DFT results

According to r²SCAN, CrNi9Zn2 (space group P4/mmm) has a formation enthalpy of -0.08 eV per atom.
At the r²SCAN+rVV10 level, C14H14CuN2O6 (space group P-1, triclinic) shows a formation enthalpy of -0.34 eV per atom.
According to r²SCAN+rVV10, TaAg2Se4 (space group P-42m, tetragonal) has a formation enthalpy of -0.37 eV per atom.
At the r²SCAN+U+rVV10 level, AuFe2Cl6 (space group C2, monoclinic) shows a formation enthalpy of -0.81 eV per atom.